First-principles data

- amorphous gallium zinc oxide with an atomic Ga:Zn ratio of 1:2, O atom (bonded to 2 Ga and 1 Zn; 3.05 Å from the defect) at an O vacancy (charge 0; the missing O was bonded to 1 Ga and 3 Zn; nearest metals Zn at 1.5 Å, Ga at 1.7 Å, Zn at 2.0 Å, Zn at 3.1 Å and Zn at 3.2 Å): LAK on r2SCAN geometries (remark: such values missed their lab check; a learned potential made the glass) quadrupole coupling C_Q of ¹⁷O 3.59 MHz
- OH-terminated disordered RuO2 layer on Ru(0001) at 3.8 OH/nm², modelling native ruthenium oxide, reaction MoCl5 → MoCl4* + Cl*, 1.57 nm² of surface per supercell: optB88-vdW//r2SCAN+rVV10 (remark: r2SCAN+rVV10 missed its lab check on barriers; a lower path may exist; its electronic state is in doubt; one patch of a glass that a learned potential made; other bonds change too) transition-state energy (relative to the separated reactants) -1.99 eV
- polar orthorhombic (Pca21) ZrO2 with Sr on 3.12% of the cation sites and compensating vacancies on 1.56% of the O sites, (111) film at +2% biaxial strain, one quasi-random Zr31SrO63 cell, single domain, axis 1 the long one and 3 along the polarization as counted from fluorite: LDA (remark: not checked against measurements) piezoelectric constant d33,f of a clamped film (along its normal) 0.50 pm/V
- SiBr3I(a) → SiBr2I(a) + Br(a) on the Si-terminated (112) face of the tetragonal polymorph of WSi2: optB88-vdW//rev-vdW-DF2 (remark: the same calculation in rev-vdW-DF2 missed its lab check; an adsorbate has partly split; the barrier may be far too high, as the path may not begin at the reactant's lowest pose; the saddle is mainly another motion than the bond's breaking) activation barrier from the adsorbed reactant 0.69 eV
- reaction Ru(acac)2(CO)2* → Ru(CH3C(O)CC(CH3)O)(acac)(CO)2* + H* on Ru/Si-terminated CsCl-type RuSi(110), acac: acetylacetonate: harmonic transition-state theory on RPBE//rev-vdW-DF2 log10 of the backward rate constant in s⁻¹ (300 °C, per site at unit coverages) -4.6, log10 of the reaction probability per collision from the gas (300 °C) -36.5
- Al(N(CH3)2)(C2H5)2 adsorbed at the (110) face of Al3Ti with Al termination: rev-vdW-DF2 (remark: some starts fell apart, so it may be short-lived) shortest bond from adsorbate Al to surface Al 2.81 Å, shortest bond from adsorbate Al to surface Ti 3.29 Å, shortest bond from adsorbate N to surface Al 2.00 Å, longest Al-C bond length within the adsorbate 2.03 Å, longest C-C bond length within the adsorbate 1.54 Å, Al-N bond length within the adsorbate 1.99 Å
- quartz (silicon(IV) oxide) in No. 154, N in an interstitial position (N(i)), charge 0, spin 1/2, about C1 symmetry, nucleus: Si with 3 O at 1.60 Å and 1 N at 1.74 Å, 2.56 Å from the atom with the most spin: r2SCAN on HSE06 geometries net spin on the atom (in its Voronoi cell) 0.008 electrons
- gaseous Mo(EtCp)H2⁻, quintet, anion of: (ethylcyclopentadienyl)dihydridomolybdenum: PBE0-D3(BJ)//ωB97X-D3(BJ) (remark: the singlet is spin-contaminated, so the true gap may differ much; a ground state's spin is unsure) electronic energy of the singlet relative to the quintet 0.37 eV
- a-InGaZnO4 (low density, 5.53 g/cc), In atom (neighbours O at 2.05, 2.08, 2.11, 2.16 and 2.22 Å; nearest metal Ga at 3.00 Å; 5.55 Å from the defect) at an O vacancy (charge +1; the missing O was bonded to 2 In and 1 Ga; nearest metals In at 2.0 Å, In at 2.2 Å, Ga at 2.8 Å, Zn at 3.8 Å and Zn at 4.0 Å): r2SCAN (remark: a learned potential made the glass; this form is never the stable one in HSE06) net s spin on the atom (in its PAW sphere) 0.001 electrons, net p spin on the atom (in its PAW sphere) 0.001 electrons, net d spin on the atom (in its PAW sphere) 0.001 electrons
- C10H17N2O8 monocation in an aqueous medium, singlet, protonated at amine N ×2 and carboxyl O ×3; ligand, in any protonation state: ethylenediaminetetraacetate: B3LYP-D4/C-PCM with no outer waters O-H bond length of the most positive H 0.978 Å, zero-point energy 785.1 kJ/mol
- CH3NC* → CH3N* + C* on Al-terminated RuAl(100): RPBE//rev-vdW-DF2 (remark: not checked against measurements) reaction energy (each species adsorbed separately) 0.46 eV
- gas-phase ion-pair formation e⁻ + PbMe2 → PbMe⁺ + CH3⁻ + e⁻: PBE0-D3(BJ)//ωB97X-D3(BJ) (remark: not checked against measurements) thermochemical threshold energy at 0 K 8.68 eV
- a free-standing (110) film of 2 cation layers cut from non-polar orthorhombic (Pbcn) Hf0.5Zr0.5O2, indexed on a 5.0 × 5.7 × 5.2 Å cell, Hf and Zr in alternate planes, bare: PBEsol on r2SCAN+rVV10 geometries (remark: not checked against measurements) energy of the crystal that it was cut from relative to the bulk monoclinic (P21/c) phase 146.6 meV per cation
- substitutional tin (Sn_In) with additional hydrogen near the a-HfO2/a-In3GaZn2O8 heterointerface, 3.1 Å into the a-In3GaZn2O8 from interface 1: HSE06 (remark: one site in one model; shallow levels aren't counted) stable charge across the gap of amorphous In3GaZn2O8 2 e
- initially bare NiAl(110), after adsorbing 13.0 S per nm², removal of one surface atom as Ni(g), 0.92 nm² cell: RPBE//r2SCAN+rVV10 (remark: not checked against measurements; a rebuilt layer, which a real surface needn't reach; an upper bound; r2SCAN+rVV10's magnetism here may be an artefact) removal energy (at the easiest site found, with any ligands taken from the surface) 4.25 eV
- polar orthorhombic (Pca21) HfO2, single-domain (001) epitaxial film at 0% in-plane biaxial strain, 1 ∥ long axis, 3 ∥ polarization defined relative to the fluorite phase: PBEsol (remark: not checked against measurements) elastic constant C11 395 GPa, elastic constant C22 400 GPa, elastic constant C33 390 GPa, elastic constant C23 132 GPa, elastic constant C13 120 GPa, elastic constant C12 155 GPa
- a 2-atom Ir cluster on bare tetragonal W2N(001), of the β-Mo2N type, lowest form found, including any reaction with the surface: PBEsol (remark: the same calculation in r2SCAN+rVV10 missed its lab check; it reacts with the surface, and a lower structure may well be missing; the surface is metastable, as it has a lower form) binding energy per atom against isolated adatoms (positive if bound) 0.05 eV, energy per atom relative to the bulk metal 0.05 eV, binding energy per atom against free atoms (positive if bound) 8.32 eV
- decomposition of adsorbed TaCl5 to adsorbed TaCl4 and adsorbed Cl on the nitrogen-terminated (10-11) face of ε-TaN: RPBE//rev-vdW-DF2 (remark: this method puts whole depositions too far uphill) reaction energy (each species adsorbed separately) -1.73 eV
- NbCl5 on mono-H-terminated Si(100)-(2×1), both dimer atoms carrying one H each, coverage 0.85 × 10¹⁴ cm⁻², molecular state: HSE06-D3//r2SCAN+rVV10 (remark: not checked against measurements) adsorption energy (negative if bound) -0.96 eV
- bare TiN(100), surface Ti atom (bonded to 5 N, and to C of the adsorbate; 0.1 Å below the adsorbate-free surface's top heavy atom; one of 2 alike) beside intact adsorbed benzaldehyde, coverage 0.86 per nm²: RPBE ΔSCF on r2SCAN+rVV10 geometries (remark: its lab check passed, but had no case like this) core-level Ti 2p3/2 binding-energy shift (relative to the substrate's own line) 0.12 eV
- hydrogen-free a-SiOC containing 9 at.% carbon (Si42C10O64 cell), reaction Si-O + NH3 → Si-NH2 + H-O of one molecule with one Si-O bond, one site selected for a low-lying transition state and product, d(Si–O) = 1.68 Å, ∠Si–O–Si = 125°, attacked Si with 3 O and 1 C neighbors, leaving O with 2 Si: rev-vdW-DF2 on r2SCAN+rVV10 geometries (remark: not checked against measurements; the glass is a bond-switching model) energy of the molecule beside the bond before it reacts (relative to the free gas and the empty glass) -0.81 eV
- bare Mo(110) surface, reaction RuCpEt(CO)2 → Ru(C5H5)(CO)2* + Et* (RuCpEt(CO)2 = dicarbonyl(cyclopentadienyl)(ethyl)ruthenium), A = 1.12 nm², P = 10 Pa: transition-state theory on r2SCAN+rVV10 (remark: this method missed its lab check on sticking probabilities; with estimated vibrations) log10 of the prefactor of the reaction from the adsorbed state in s⁻¹ (250 °C) 13.3, log10 of the rate constant of the reaction from the adsorbed state in s⁻¹ (250 °C) 8.4
- MFM capacitor at V = 0 (film: Pca21 Hf0.5Zr0.5O2 (001), both electrodes: TiN (111) with Ti termination), 8 cation layers thick, ordered alloy, rock-salt TiN strained to match the film, abrupt interfaces, single domain, polarization referenced to cubic fluorite, 1/2 extra F per outermost cation at the top interface, polarization pointing away from that interface: r2SCAN+rVV10 (remark: not checked against measurements) out-of-plane polarization in the film's middle as a share of the bulk's 97 %
- gas-phase reaction Al(CH3CH(CH2)CH3)2(CH3) → AlH(CH3CH(CH2)CH3)(CH3) + CH3C(CH2)CH3: RPBE//PBE0-D3(BJ) (remark: the same calculation in ωB97M-V missed its lab check) reaction enthalpy at 298 K 64.5 kJ/mol